Calculated properties

formula & symmetry & theory & result & measured \\
\hline
Mn2WBr7 & C2/m & r2SCAN+U+rVV10 & calculated density 4.76 g/cm^3 & - \\
Co$_{9}$Cl & I4/mmm, No. 139 & GGA-PBE & volume 13 Å^3/atom & - \\
Cs$_{3}$SbS$_{2}$F$_{4}$ & P$\bar{1}$, No. 2 & r2SCAN+rVV10 & calculated density 4.10 g/cm^3; energy relative to competing phases 79 meV per atom; atomisation energy per atom 3.64 eV/atom & - \\
Nb$_{2}$NiC & P6$_{3}$/mmc, No. 194 & r²SCAN & ΔE$_{f}$ -0.3 eV/atom & - \\
CsFeCl4 & I41/a & GGA-PBE & ΔE$_{f}$ -1.3 eV/atom & - \\
face-centered cubic Ni & - & r²SCAN & calculated density 9.26 g/cm^3; atomisation energy per atom 4.65 eV/atom; density of states at the Fermi level 1.179 per eV per atom & density = 8.9 g/cm³ (cubic, 293 K), cohesive energy = 430.1 kJ/mol (enthalpy of atomisation) \\
U$_{3}$Si$_{2}$B$_{4}$ & Cmmm, No. 65 & r²SCAN & calculated density 11.49 g/cm^3; atomisation energy per atom 6.03 eV/atom; density of states at the Fermi level 0.768 per eV per atom & - \\
AcRhO$_{3}$ & Pnma, No. 62 & r²SCAN & ΔE$_{f}$ -2.4 eV/atom & - \\
Cu$_{2}$CoMnS$_{4}$ & P$\bar{4}$2$_{1}$m, No. 113 & r²SCAN & calculated density 4.23 g/cm^3; energy relative to competing phases 54 meV per atom; atomisation energy per atom 3.98 eV/atom; density of states at the Fermi level 0.44 per eV per atom & - \\
YNiSi & Pnma, No. 62 & GGA-PBEsol & calculated density 5.89 g/cm^3; density of states at the Fermi level 0.61 per eV per atom & - \\
ScFeGa$_{5}$ & P4/mmm, No. 123 & r²SCAN & calculated density 6.58 g/cm^3; energy relative to competing phases -18 meV per atom; atomisation energy per atom 3.63 eV/atom; density of states at the Fermi level 0.26 per eV per atom & - \\
VAs & Cmcm, No. 63 & r²SCAN & ΔE$_{f}$ -0.7 eV/atom & - \\
CaTaO2N & P-1 & HSE & calculated E$_{g}$^dir 4.70 eV; calculated density 6.74 g/cm^3; energy relative to competing phases 27 meV per atom & CaTaO2N (perovskite, Pnma): optical gap = 2.4 eV (powder, 298 K, diffuse reflectance onset) \\
Hf$_{4}$HgF$_{2}$ & P$\bar{3}$m1, No. 164 & r2SCAN+rVV10 & volume 18 Å^3/atom & - \\
SiO$_{2}$ & P6$_{3}$/mmc, No. 194 & r²SCAN & calculated density 1.58 g/cm^3; energy relative to competing phases 42 meV per atom; atomisation energy per atom 6.43 eV/atom & SiO2 (phase not stated): density = 2.66 g/cm³ (298 K); SiO2 (α-quartz, P3121): cohesive energy = 6.41 eV per atom \\
BaSbO$_{2}$(OH)$_{3}$ & P1, No. 1 & r2SCAN+rVV10 & ΔE$_{f}$ -1.7 eV/atom & - \\